Calculated properties

Task: estimate the r2SCAN meta-GGA result for Sc4Al3N7 in R-3m (R-3m order with 43% unlike pairs).
Answer: energy relative to the R-3m order with 29% unlike pairs -3.488 meV/atom